First-principles data

When the reaction La-O + H2O → La-OH + H-O of one molecule with one La-O bond in glassy LaAlO3 (at one 2.48 Å bond picked as typical, with the attacked La bonded to 8 O, and the leaving O to 4 La at angles of 94°, 98° and 147° to the bond, in the product) is calculated with r2SCAN+rVV10 (remark: a learned potential made the glass; other bonds change too; the attacked bond doesn't fully break), the Bader charge on La at the site of attack is 2.15 e, the atoms-in-molecules (AIM) net charge of the leaving oxygen is -1.35 e, the Bader charge of the oxygen from the molecule is -1.32 e and the net atomic charge of the transferred H from Bader analysis is 0.59 e. We ran r2SCAN+rVV10 on the reaction La-O + HF → La-F + H-O of one molecule with one La-O bond in glassy La2Si2O7 (at one 2.36 Å bond picked for a low transition state and for a low product, with the attacked La bonded to 7 O, and the leaving O to 3 La at angles of 109° and 110° to the bond, before the molecule comes) (remark: a learned potential made the glass) and found that its Bader charge on La at the site of attack is 2.18 e and its atoms-in-molecules (AIM) net charge of the leaving oxygen is -1.33 e.